ferroelectric Pca2_1 Hf0.5Zr0.5O2(001) film sandwiched between Ti-terminated TiN(111) electrodes under short-circuit conditions, 8 cation planes thick, ordered alloy, rock-salt TiN strained to fit the film, abrupt single-domain model, polarization counted from cubic fluorite, with Sc in place of all the outermost cations and 1/2 O removed for each outermost cation at its top interface, polarized away from the top interface, planes counted from the interface that the polarization points away from by r2SCAN+rVV10 (remark: not checked against measurements; the film became distorted at an interface) -> local density of states at the Fermi energy in cation plane 1 0.061 per eV per cation, local density of states at the Fermi energy in cation plane 2 0.0030 per eV per cation, local density of states at the Fermi energy in cation plane 3 0.00029 per eV per cation, local density of states at the Fermi energy in cation plane 4 5.2e-05 per eV per cation, local density of states at the Fermi energy in cation plane 5 0.00035 per eV per cation, local density of states at the Fermi energy in cation plane 6 0.0064 per eV per cation